First-principles data

Q: What does HSE06 give for C1 Nb2 Si1 in Pmm2?
A: The lowest q = 0 optical phonon frequency ν_opt (minus sign if imaginary) is 121.2 cm^-1.